ScAuSn(110) grown on TiO<sub>2</sub>(110) [P4<sub>2</sub>/mnm] / r2SCAN+rVV10 with HSE06 band edges / VBM of ScAuSn relative to TiO<sub>2</sub>: 3.28 eV / CBM of ScAuSn relative to TiO<sub>2</sub>: 0.0602 eV
single-layer MoSSe (S side down)/Ti<sub>2</sub>CCl<sub>2</sub> / r2SCAN+rVV10 with HSE06 band edges (remark: this method failed a lab check: a barrier's change between two contacts, against spectra) / Φ<sub>Bn</sub>: 0.348 eV / Φ<sub>Bp</sub>: 1.60 eV
ZrSeS on ZrS2 / r2SCAN+rVV10 / interlayer adhesion energy: 13.5 meV/Å² / d<sub>int</sub>: 3.30 Å / interface dipole barrier: -0.00770 eV
Mo(110)/CoF<sub>2</sub>(110) stack, lattice match 4 / r2SCAN+rVV10 / shortest film–substrate distance: 2.22 Å / potential step due to the interface dipole: -1.10 eV
ZrFe<sub>4</sub>Si<sub>2</sub> in No. 136, treated as non-magnetic / DFT (r2SCAN) / density ρ: 7.17 g/cm^3 / cohesive energy of the solid: 4.98 eV per atom / Fermi-level density of states: 1.244 per eV per atom; vs observed: ZrFe4Si2 (P42/mnm): density = 6.63 g/cm³
BaZrO<sub>3</sub>(110) grown on LaLuO<sub>3</sub>(001) / r2SCAN+rVV10 with HSE06 band edges / VBM of BaZrO<sub>3</sub> relative to LaLuO<sub>3</sub>: -0.333 eV / CBM of BaZrO<sub>3</sub> relative to LaLuO<sub>3</sub>: -2.21 eV
interface of Al<sub>0.875</sub>Ga<sub>0.125</sub>Sb with In<sub>0.875</sub>Al<sub>0.125</sub>As, coherently strained to (001)-oriented GaSb / HSE06+SOC / CBM of In<sub>0.875</sub>Al<sub>0.125</sub>As relative to Al<sub>0.875</sub>Ga<sub>0.125</sub>Sb: -1.22 eV / VBM of Al<sub>0.875</sub>Ga<sub>0.125</sub>Sb relative to In<sub>0.875</sub>Al<sub>0.125</sub>As: 0.270 eV / calculated bandgap of Al<sub>0.875</sub>Ga<sub>0.125</sub>Sb: 1.39 eV / calculated bandgap of In<sub>0.875</sub>Al<sub>0.125</sub>As: 0.448 eV
Au(100)/SrBiO<sub>3</sub>(010) stack, lattice match 2 / r2SCAN+rVV10 / shortest film–substrate distance: 2.14 Å / potential step due to the interface dipole: 0.523 eV
TaB<sub>2</sub>(10-11)/Sr<sub>2</sub>NI(10-14) stack, lattice match 2 / r2SCAN+rVV10 / shortest film–substrate distance: 1.85 Å / potential step due to the interface dipole: 1.67 eV
ZrOS(100)/CaS(100) stack / r2SCAN+rVV10 / work of separation: 1.38 J/m2 / shortest film–substrate distance: 2.41 Å / potential step due to the interface dipole: -0.0580 eV
I4/mmm WSi2(110) on Fm-3m ThO2(111) / r2SCAN+rVV10 with HSE06 band edges (remark: this method failed a lab check: a barrier's change between two metals on one substrate) / Φ<sub>Bn</sub>: 2.32 eV / Φ<sub>Bp</sub>: 3.72 eV
Pa-3 MgTe2(110) on C2/m As2Te3(001) / r2SCAN+rVV10 / work of separation: 0.354 J/m2 / shortest film–substrate distance: 2.83 Å / potential step due to the interface dipole: 0.359 eV
AlF<sub>3</sub>(01-12) grown on CaNb<sub>2</sub>O<sub>6</sub>(010) / r2SCAN+rVV10 with HSE06 band edges / VBM of AlF<sub>3</sub> relative to CaNb<sub>2</sub>O<sub>6</sub>: -2.41 eV / CBM of AlF<sub>3</sub> relative to CaNb<sub>2</sub>O<sub>6</sub>: 3.05 eV
R-3m B6P(10-11) on P-4m2 CdZnTe2(112) [zincblende (110)] / r2SCAN+rVV10 with HSE06 band edges / VBM of B<sub>6</sub>P relative to CdZnTe<sub>2</sub>: -0.690 eV / CBM of B<sub>6</sub>P relative to CdZnTe<sub>2</sub>: 0.984 eV
GeSe(100) grown on BeSiN<sub>2</sub>(010), lattice match 3 / r2SCAN+rVV10 with HSE06 band edges / VBM of GeSe relative to BeSiN<sub>2</sub>: 2.60 eV / CBM of GeSe relative to BeSiN<sub>2</sub>: -2.57 eV
CaPd/a-HfO<sub>2</sub> / DFT (r2SCAN) (remark: a learned potential made the glass; this method failed a lab check: effective work function on HfO₂) / effective work function (EWF): 3.33 eV
P63/mmc Er(0001) on Fm-3m CoSi2(111) / r2SCAN+rVV10 / work of separation: 4.05 J/m2 / shortest film–substrate distance: 2.60 Å / CPD: -1.88 eV
LaPd<sub>3</sub>(100)/IrAs<sub>3</sub>(100) contact / r2SCAN+rVV10 with HSE06 band edges (remark: this method failed a lab check: a barrier's change between two metals on one substrate) / Φ<sub>Bn</sub>: 1.09 eV / Φ<sub>Bp</sub>: -0.360 eV
MoSeS on HfSeS / r2SCAN+rVV10 with HSE06 band edges (remark: this method failed a lab check: barrier for holes) / VBM of HfSeS relative to MoSeS: 0.161 eV
CaTe(100) grown on HgCdTe<sub>2</sub>(001) [zincblende (100)] / r2SCAN+rVV10 with HSE06 band edges / VBM of CaTe relative to HgCdTe<sub>2</sub>: -0.218 eV / CBM of CaTe relative to HgCdTe<sub>2</sub>: 1.37 eV
AuSn(10-10)/SrPd<sub>5</sub>(10-10) stack, lattice match 2 / r2SCAN+rVV10 / work of separation: 2.95 J/m2 / shortest film–substrate distance: 2.53 Å / CPD: -0.923 eV
MnN in F-43m / DFT (r2SCAN) / r²SCAN adhesion energy per unit area on magnesium (0001): 2.89 J/m2 / r2SCAN wetting ratio with Mg(0001): 2.366
InOBr bilayer / r2SCAN+rVV10 (remark: this method failed a lab check: normal stiffness) / normal stiffness per unit area: 36.4 GPa/nm
TaN(10-10) [P-6m2]/Cs<sub>2</sub>SnCl<sub>6</sub>(100) stack / r2SCAN+rVV10 (remark: this method failed a lab check: work of separation) / work of separation: 0.187 J/m2
LaSi<sub>2</sub> in No. 191 / DFT (r2SCAN) / formation energy from the elements: -0.67 eV per atom; vs observed: LaSi2 (I41/amd): formation enthalpy = -183 kJ/mol, or -0.633 eV/atom (298 K)
P-4m2 Ga2AsP(100) [zincblende (110)] on I4/mmm SnF4(001) / r2SCAN+rVV10 / work of separation: 0.202 J/m2 / shortest film–substrate distance: 2.35 Å / potential step due to the interface dipole: -1.65 eV
Cu<sub>3</sub>FeS<sub>4</sub> in No. 121 / DFT (r2SCAN) / density ρ: 4.41 g/cm^3 / decomposition energy ΔE<sub>d</sub> (compound minus competing phases): 5 meV/atom / cohesive energy of the solid: 3.93 eV per atom / Fermi-level density of states: 0.47 per eV per atom; vs observed: Cu3FeS4 (idaite): density = 4.2 g/cm³ (specific gravity)
Dy/InAlP<sub>2</sub>(001) metal-semiconductor junction / r2SCAN with HSE06 band edges (remark: this method failed a lab check: a barrier's change between two contacts on one III–V crystal; this method failed a lab check: a barrier's change between two nitrides or other such compounds on Si or Ge; 4f levels left out) / Φ<sub>Bn</sub>: 0.561 eV / Φ<sub>Bp</sub>: 1.67 eV
BiOCl/ZrS<sub>2</sub> heterobilayer / r2SCAN+rVV10 with HSE06 band edges / CBM of BiOCl relative to ZrS<sub>2</sub>: 0.356 eV
Mo(110) on ZnTiO3(10−14) (ilmenite structure) / r2SCAN+rVV10 (remark: this method failed a lab check: a work of adhesion's change between two substrates) / work of separation: 2.24 J/m2 / work of adhesion (limited to the metal's work of cohesion): 2.24 J/m2 / angle of contact: 110 deg
I-42m Cu2ZnGeS4(001) on P21/m Zn3Mo2O9(001) / r2SCAN+rVV10 / work of separation: 0.489 J/m2 / shortest film–substrate distance: 2.07 Å / potential step due to the interface dipole: 0.737 eV
R-3m NaScO2(0001) on R-3m YOF(0001) / r2SCAN+rVV10 / work of separation: 0.302 J/m2 / shortest film–substrate distance: 2.35 Å / potential step due to the interface dipole: -0.0744 eV